Compound & Symmetry & Method & Formation energy from the elements [eV per atom] \\
\hline
Ag$_{4}$Al$_{3}$ & Cm, monoclinic & DFT (r2SCAN) & -0.02 \\